DFT-r2SCAN predicts that a (100)-oriented AlFe<sub>5</sub>Si<sub>4</sub> surface in P2<sub>1</sub>2<sub>1</sub>2<sub>1</sub> has a specific surface energy of 2.03 J m-2.